First-principles data

Compound, Case, Method, Remark, Change in oxygen K-edge X-ray absorption onset energy from that of the same atom without the defect [eV], O K-edge absorption centroid shift relative to the same atom without the defect [eV]
amorphous InGaZnO4 (a-InGaZnO4), "O atom (neighbours Ga at 1.91 Å (which has 4 O), Ga at 1.96 Å (5 O), Ga at 1.97 Å (3 O), In at 2.47 Å (6 O); 3.25 Å from the defect) at an O vacancy (charge 0; the missing O was bonded to 1 Ga and 3 Zn; nearest metals Ga at 1.5 Å, Zn at 1.5 Å, Zn at 2.6 Å, Zn at 2.7 Å and Ga at 3.6 Å)", r²SCAN with a full core hole, such values missed their lab check; a learned potential made the glass, -0.12, -0.06
amorphous oxide with a metal composition of In:Ga:Zn = 5:1:6, "O atom (neighbours In at 2.05 Å (which has 5 O), In at 2.15 Å (5 O), In at 2.31 Å (6 O), In at 2.54 Å (6 O); 2.59 Å from the defect) at an O vacancy (charge +2; the missing O was bonded to 3 In and 1 Zn; nearest metals In at 2.4 Å, In at 2.5 Å, Zn at 2.7 Å, In at 2.9 Å and Zn at 3.1 Å)", r²SCAN with half a core hole, such values missed their lab check; a learned potential made the glass, -1.03, -0.22